DFT results

| Compound | Case | Functional | Remark | aa component of the electronic dielectric tensor | ion-clamped dielectric constant along b | High-frequency dielectric constant along c |
|---|---|---|---|---|---|---|
| rutile TiO₂ | (111) film of C2/c symmetry, in-plane lattice interpolated 50% of the way from unstrained to WO₂, rutile prototype axes a ≤ b | PBEsol on r2SCAN+rVV10 geometries | this method missed its lab check | 6.79 | 6.79 | 8.50 |
| rutile TiO2 with 4 Ce for Ti in 8 formula units | one quasi-random cell, stress-free, space group P1, the ideal rutile cell's axes a ≤ b | GGA-PBEsol | the same calculation in PBEsol on the r2SCAN+rVV10 structure missed its lab check; the rutile cell is partly reconstructed | 6.57 | 6.41 | 7.64 |
| rutile TiO₂ with 1 Ti replaced by Sb and 1 O by N in a supercell of 8 formula units | stress-free Imm2 phase, lowest-energy configuration sampled, parent rutile axes ordered a ≤ b | DFT-LDA | the same calculation in PBEsol on the r2SCAN+rVV10 structure missed its lab check | 6.97 | 6.97 | 8.60 |
| anatase TiO₂ supercell of 8 formula units with 2 Ti replaced by Sc and 1 O vacancy | relaxed to zero stress, lowest-energy configuration sampled, SG P1, axes as in ideal anatase, a ≤ b | GGA-PBEsol | the same calculation in PBEsol on the r2SCAN+rVV10 structure missed its lab check; the anatase cell is probably only metastable; the anatase cell is partly reconstructed | 5.49 | 5.29 | 5.52 |